* rhombohedral LiNaO6Ta2 in R3: HSE06@PBE theoretical energy gap 5.17 eV